First-principles data

Compound & System & Theory & Remark & Result \\
\hline
freestanding ZrO₂ thin film with (111) surfaces and 3 cation layers derived from the cubic P4̄3m structure & adsorbate-free, no symmetry breaking allowed & r2SCAN+rVV10 & not checked against measurements; keeps its phase only while its symmetry is held & mean cation–O bond length for 3-coordinate O on the higher-vacuum-level side 2.23 Å; average Bader charge of 3-fold cation-coordinated oxygen at the higher-vacuum-level surface -1.35 e; mean cation–O bond length for 4-coordinate O on the higher-vacuum-level side 2.20 Å; average Bader charge of 4-fold cation-coordinated oxygen at the higher-vacuum-level surface -1.35 e \\
a free-standing (112) film of 8 cation layers cut from tetragonal (P42/nmc) HfO2 & indexed on a 3.6 × 3.6 × 5.2 Å cell, with 1 H2O taken up on each face per 36 Å² cell & r2SCAN+rVV10 & not checked against measurements; it may have no barrier to the lower form; sensitive to the arrangement of H; only metastable & mean cation–O bond length for 3-coordinate O on the lower-vacuum-level side 2.09 Å; average Bader charge QB of oxygen with 3 neighbouring cations at the face where the vacuum level is lower -1.30 e; average cation–OH bond length for OH coordinated to 1 cation on the lower-vacuum-level face 1.95 Å; ⟨q_Bader⟩ for OH coordinated by 1 cation on the lower-E_vac surface -0.63 e \\
unsupported 8-cation-layer (101) slab cleaved from ferroelectric o-Hf₀.₅Zr₀.₅O₂ (Pca21) & polar axis: c, ordering: alternate Hf and Zr planes, cell area: 37 Å², adsorbed per face: 4 H₂O/cell, positive-to-negative face transfer: 1 H⁺/cell & r2SCAN+rVV10 & not checked against measurements & mean bond length of oxygen with 3 cation neighbours on the positively polarised face 2.13 Å; mean net Bader charge of O coordinated to 3 metal atoms at the positive polar face -1.30 e; average cation–OH bond length for 1-fold coordinated OH on the positive polar surface 2.06 Å; mean q_Bader of OH bound to 1 cation (P+ surface) -0.68 e; average bond length of OH coordinated to 2 cations on the positively polarized surface 2.22 Å; average Bader charge qB of OH bridging 2 cations on the positively polarised face -0.70 e \\
wurtzite ZnO (0001) slab model (space group P63mc, 3 cation layers, no substrate) & bare, faces named by its polarization as cut & r2SCAN+rVV10 & not checked against measurements; the film left that phase as it relaxed, and what it became depends on the search & mean bond length of oxygen with 3 cation neighbours on the positively polarised face 1.87 Å; mean net Bader charge of O coordinated to 3 metal atoms at the positive polar face -1.26 e \\